First-principles data

MACE-MPA-0 (machine-learned potential) predicts that MgSc2ZrN4 (space group I-42m) has a formation energy from the elements of -1.46 eV/atom.
MACE-MPA-0 (machine-learned potential) predicts that BeZn4SSe4 (space group R3m) (remark: without LO-TO splitting) has a highest-frequency Γ mode without LO–TO splitting of 518 cm^-1.
PBEsol gives RbScC2S6 (space group R-3) a K0 of 26 GPa.
r2SCAN predicts that TiZn (space group P4/mmm) has an a of 2.860 Å, a lattice constant c of 3.717 Å, a density of 6.185 g cm⁻³ and a ⟨dNN⟩ of 2.747 Å.
r2SCAN gives L21 ScCu2In a near-Fermi-level density of states (DOS, window half-width ≈ 0.2 eV) of 0.350 states/eV per atom and an average band velocity magnitude at EF of 6.241 10⁵ m/s.
MACE-MPA-0 (machine-learned potential) gives Ag4Ge2Te5S (space group Cm) a formation energy from the elements of -0.12 eV/atom.
r2SCAN+D4 predicts that CdAsSe3 (space group R-3) (remark: doubtful: it includes the strain energy of another functional's geometry) has a formation energy from the elements of -0.30 eV/atom.
Stillinger-Weber (force field) predicts that Hg3SeTe2 (space group I-4m2) (-2.25% uniaxial deformation along [100]) has a strain energy per atom of 2.179 meV atom⁻¹ and a uniaxial stress σ (positive in tension) of -0.949 GPa.
PBEsol gives InAlPAs (space group P3m1) (remark: without LO-TO splitting) a highest-frequency Γ mode without LO–TO splitting of 423 cm^-1.
LDA predicts that In3GaAl2P6 (space group Pmm2) has a V/N of 22.1 Å3/atom.
TM predicts that Ta2GaB (space group R3m) has a formation energy from the elements of -0.52 eV/atom.
PET-MAD-S 1.6 (machine-learned potential) predicts that Zr2Ti3MoC6 (space group P4/mmm) has a stiffness matrix element C44 of 144.3 GPa, a Voigt-Reuss-Hill Poisson ratio ν_VRH of 0.217, a longitudinal wave speed cL in a polycrystal of 8.632 km s⁻¹, a speed of sound (shear waves, polycrystal) of 5.187 km s⁻¹ and a Debye temperature from elastic constants of 762.5 K.
r2SCAN predicts that Tl2Ga3P3S3 (space group Pm) has a formation energy from the elements of -0.38 eV/atom.
PBEsol gives Ba3La3AlGa2Si3 (space group C2) (remark: without LO-TO splitting) a highest-frequency Γ mode without LO–TO splitting of 333 cm^-1.
PET-OMat-S (machine-learned potential) predicts that V3PdCu (space group I4mm) (remark: without LO-TO splitting) has a highest-frequency Γ mode without LO–TO splitting of 299 cm^-1.
HSE06 predicts that Sc2AlF9 (space group P-3m1) ((0001) in-plane biaxial strain of -1.6%) has a calculated minimum vertical band gap of 9.050 eV, a strain energy per atom of 3.153 meV atom⁻¹ and an avg. in-plane stress (+ = tension) of -1.935 GPa.
PBEsol gives Na3BrI2 (space group I4/mmm) a calculated bandgap of 3.60 eV.
GFN1-xTB (tight binding) predicts that Ga5P4As (space group I-4m2) (remark: without LO-TO splitting) has a highest-frequency Γ mode without LO–TO splitting of 341 cm^-1.
r2SCAN predicts that Zr2RuN3 (space group P-3m1) (lattice fixed to that of Zr2NbN3) has an out-of-plane (c-axis) ρλ product of 13.60 10⁻¹⁶ Ω m².
optB88-vdW gives W2RuPt (space group I4/mmm) a V/N of 15.3 Å3/atom.
LDA gives TaNbZn2 (space group P4/mmm) (remark: doubtful) an average band velocity magnitude at EF of 5.645 10⁵ m/s.
HSE06+D3 predicts that CaAgSeI (space group R-3m) (lattice fixed to that of CaAgTeI) has a calculated minimum vertical band gap of 2.364 eV.
HSE06 gives Nb3Ru (space group Fm-3m) a formation energy from the elements of -0.29 eV/atom.
AFQMC predicts that Li2Ca2AsP (space group P-4m2) has a cohesive energy of 3.283 eV/atom.